Computed values

When Co₂YZn [R3m] is calculated with DFT-LDA, the net magnetic moment is 0.2 μB/atom.
We ran PBEsol+D3 on a neutral zinc vacancy (site 6 of 7) in CdO₈Zn₇ [P3m1] (64 atoms per supercell) (remark: doubtful: the moment doesn't fit the electron count, so bands are partly filled on this k-mesh) and found that its net spin moment of the cell is 1.683 μB and its largest spin moment on one atom is 0.360 μB.
When the (100) surface of RuPt4Pd3 [I4/mmm] (3.9 Å film) is calculated with HSE06 hybrid DFT, the density of states within about 0.2 eV of the Fermi level is 0.917 states/eV per atom.
When KAgCl3 [C2/c] is calculated with GGA-PBEsol, the theoretical widest gap near the Fermi level is 2.561 eV and the theoretical gap between filled and empty levels is 0.000 eV.
We ran HISS on the (11-20) surface plane of Ge₄NiPd₂ [R-3m] (9.6 Å thick film) and found that its theoretical band gap is 0.0 eV.
When the (11-20) surface of Zn5SSe3Te [R3m] (4.0 Å film) is calculated with GAM, the theoretical band gap is 2.5 eV.
When HgTe₅Zn₄ [R3m] is calculated with PET-OMAD-S (machine-learned potential), the shear modulus (Hill average) is 19.24 GPa, the Young's modulus (Hill average) is 50.71 GPa, the elastic constant C11 is 75.55 GPa, the elastic constant C12 is 32.65 GPa, the elastic constant C13 is 28.90 GPa and the elastic constant C33 is 85.29 GPa.
When the (11-20) surface plane of La₅NS₄ [R-3m] (4.0 Å thick film) is calculated with GGA-PBEsol, the surface energy is 1.0 J/m2.
When neutral antisite aluminum on the nickel sublattice in trinickel aluminide [P6₃/mmc] (24 atoms per supercell) is calculated with DFT-LDA (remark: doubtful), the net spin moment of the cell is 0.001 μB.
We ran optB86b-vdW on potassium fluorohafnate [P-62m] (remark: doubtful) and found that its hole mass (harmonic mean over directions) is 8.156 m_e.
When the (10-10) surface plane of AlCaMg [P-62m] (20.3 Å thick film) is calculated with HSE06 hybrid DFT (remark: doubtful: it includes the strain energy of another functional's geometry), the surface energy is 0.9 J/m2.
We ran r2SCAN meta-GGA on In substituting for Al (14-fold site) in Fe4Al3Si [P4/mmm] (1 in 12) and found that its density of states within about 0.4 eV of the Fermi level is 0.778 states/eV per atom, its spin polarisation near the Fermi level is -37.84 %, its net spin moment of the cell is 7.434 μB and its largest spin moment on one atom is 1.200 μB.
We ran r2SCAN meta-GGA on CaYRhPd [F-43m] and found that its density of states within about 0.4 eV of the Fermi level is 0.426 states/eV per atom.
We ran r2SCAN+D3(BJ)-ATM on a neutral N-on-C antisite in Hf2CN [R3m] (28-atom cell, from the pure elements) and found that its formation energy is -2.4 eV.
When a sheet of Zr2NbSe6 [C2/m] (2 layers) is calculated with r2SCAN+D3(BJ), the density of states within about 0.2 eV of the Fermi level is 0.360 states/eV per atom.
We ran N12 on Hf3Co2Au3 [P-62m] and found that its theoretical band gap is 0.0 eV.